DFT results

| Crystal | Symmetry | Case | Functional | Remark | Result |
|---|---|---|---|---|---|
| silver zinc indium selenide (AgZn₃InSe₅) | #1 | - | r2SCAN | - | v_t (polycrystal) 2.004 km s⁻¹; θ_D from the mean sound velocity 229.7 K |
| Sr-Ca-Au-Ga compound SrCaAu₂Ga₂ | #164 | - | BEEF-vdW | - | N(E) within ~0.2 eV of E_F 0.582 states/eV per atom |
| MgTiRhTl | F-43m | - | LDA | - | electron effective mass 1.26 m_0 |
| Cl₃I₃La₂ | #174 | - | DD-RSH-CAM | - | calculated E_gap 4.57 eV |
| Sr-Pd-Cu compound Sr₂PdCu | #160 | -2% isotropic strain within the (112̄0) plane | r2SCAN | - | relative change in the (112̄0) interplanar spacing 1.271 % |
| NbPt3S8 | P-3m1 | - | PET-OMat-S (machine-learned potential) | doubtful: it includes the strain energy of another functional's geometry | ΔE_f -0.42 eV/atom |
| hafnium aluminum phosphide (Hf₄AlP) | #97 | - | r2SCAN | - | length of lattice vector a 6.588 angstrom; unit-cell edge length c 5.187 angstrom; calculated density 11.39 g/cm³; ⟨d_NN⟩ 2.737 angstrom |
| BrCaPSr | #160 | - | PBEsol | - | bulk elastic modulus 35 GPa |